First-principles data

When SrScAgSSe2 in Cmcm, no. 63 is calculated with HSE06, the energy of formation is -1.61 eV per atom.